DFT results

We ran DFT-r2SCAN on KYbS2O8 (space group P-1) and found that its K 3p electron count per atom (filled states) is 6.0, its band center ε_3p − E_VBM of occupied K states is -10.92 eV, its Yb 5d electron count per atom (filled states) is 1.2, its band center ε_5d − E_VBM of occupied Yb states is -4.54 eV, its Yb 4f electron count per atom (filled states) is 13.1 and its band center ε_4f − E_VBM of occupied Yb states is -1.48 eV. When PdNi4La2Sb3 (space group P-4m2) is calculated with DFT-r2SCAN, the La 5d electron count per atom (filled states) is 2.3, the mean energy of the filled lanthanum 5d states measured from the Fermi level is -2.57 eV, the La 4f electron count per atom (filled states) is 0.2, the mean energy of the filled lanthanum 4f states measured from the Fermi level is -1.77 eV, the Ni 3d electron count per atom (filled states) is 9.0 and the mean energy of the filled nickel 3d states measured from the Fermi level is -1.67 eV. We ran DFT-r2SCAN on LaTeO4F (space group C2/m) and found that its Te 5p electron count per atom (filled states) is 1.3, its band center ε_5p − E_VBM of occupied Te states is -3.81 eV, its O 2p electron count per atom (filled states) is 4.9, its band center ε_2p − E_VBM of occupied O states is -1.40 eV, its F 2p electron count per atom (filled states) is 5.5 and its band center ε_2p − E_VBM of occupied F states is -1.54 eV. When GaAg2Ca2 (space group C2/m) is calculated with DFT-r2SCAN, the Ag 4d electron count per atom (filled states) is 9.8, the mean energy of the filled silver 4d states measured from the Fermi level is -5.15 eV, the Ga 4s electron count per atom (filled states) is 1.6, the mean energy of the filled gallium 4s states measured from the Fermi level is -6.16 eV, the Ga 4p electron count per atom (filled states) is 3.0 and the mean energy of the filled gallium 4p states measured from the Fermi level is -2.09 eV. When IrRh3La2 (space group R-3m) is calculated with DFT-r2SCAN, the La 5d electron count per atom (filled states) is 2.2, the mean energy of the filled lanthanum 5d states measured from the Fermi level is -2.73 eV, the La 4f electron count per atom (filled states) is 0.3, the mean energy of the filled lanthanum 4f states measured from the Fermi level is -1.85 eV, the Rh 4d electron count per atom (filled states) is 8.2 and the mean energy of the filled rhodium 4d states measured from the Fermi level is -2.36 eV. When CsBr2F (space group P4/mmm) is calculated with r2SCAN+rVV10, the Cs 5p electron count per atom (filled states) is 6.0, the band center ε_5p − E_VBM of occupied Cs states is -6.45 eV, the Br 4p electron count per atom (filled states) is 5.0, the band center ε_4p − E_VBM of occupied Br states is -1.89 eV, the F 2p electron count per atom (filled states) is 5.7 and the band center ε_2p − E_VBM of occupied F states is -2.16 eV. We ran r2SCAN+rVV10 on C2H4ClF6OSb (space group P21/c) and found that its C 2p electron count per atom (filled states) is 2.6, its band center ε_2p − E_VBM of occupied C states is -3.84 eV, its O 2p electron count per atom (filled states) is 4.4, its band center ε_2p − E_VBM of occupied O states is -4.48 eV, its Cl 3p electron count per atom (filled states) is 4.8 and its band center ε_3p − E_VBM of occupied Cl states is -1.59 eV. We ran DFT-r2SCAN on double perovskite IrLuBa2O6 and found that its Ir 5d electron count per atom (filled states) is 6.3, its mean energy of the filled iridium 5d states measured from the Fermi level is -4.65 eV, its O 2p electron count per atom (filled states) is 5.0 and its mean energy of the filled oxygen 2p states measured from the Fermi level is -3.60 eV. We ran r2SCAN+U+rVV10 on C4H6K2MoO11 (space group P21) and found that its K 3p electron count per atom (filled states) is 6.0, its band center ε_3p − E_VBM of occupied K states is -11.58 eV, its Mo 4d electron count per atom (filled states) is 3.3, its band center ε_4d − E_VBM of occupied Mo states is -4.39 eV, its H 1s electron count per atom (filled states) is 0.5 and its band center ε_1s − E_VBM of occupied H states is -5.97 eV. When PdIr2Ti3 (space group P4/mmm) is calculated with DFT-r2SCAN, the Ti 3d electron count per atom (filled states) is 2.8, the mean energy of the filled titanium 3d states measured from the Fermi level is -2.53 eV, the Ir 5d electron count per atom (filled states) is 7.9, the mean energy of the filled iridium 5d states measured from the Fermi level is -3.75 eV, the Pd 4d electron count per atom (filled states) is 9.3 and the mean energy of the filled palladium 4d states measured from the Fermi level is -3.79 eV. When CoYLa2 (space group Pnma) is calculated with DFT-r2SCAN, the Co 3d electron count per atom (filled states) is 7.9 and the mean energy of the filled cobalt 3d states measured from the Fermi level is -1.58 eV. We ran DFT-r2SCAN on Mo2Mn5SiB2 (space group P4/mbm) and found that its Mo 4d electron count per atom (filled states) is 5.3, its mean energy of the filled molybdenum 4d states measured from the Fermi level is -2.81 eV, its Mn 3d electron count per atom (filled states) is 5.8, its mean energy of the filled manganese 3d states measured from the Fermi level is -2.68 eV, its Si 3p electron count per atom (filled states) is 3.1 and its mean energy of the filled silicon 3p states measured from the Fermi level is -4.32 eV.